r2SCAN+rVV10 predicts that the reaction Mg-O + HCl → Mg-Cl + H-O of one molecule with one Mg-O bond in a-MgSiO3 (at one 3.71 Å bond picked for a low transition state, with the attacked Mg bonded to 5 O, and the leaving O to 2 Si and 1 Mg at angles of 66°, 116° and 143° to the bond, in the product) (remark: a learned potential made the glass; other bonds change too; the molecule falls apart with no barrier; the attacked bond doesn't fully break) has a distance from the attacked Mg to the leaving O of 3.12 Å, a distance from the attacked Mg to the molecule's Cl of 2.57 Å, a distance from the molecule's Cl to the transferred H of 3.45 Å and a distance from the leaving O to the transferred H of 1.09 Å.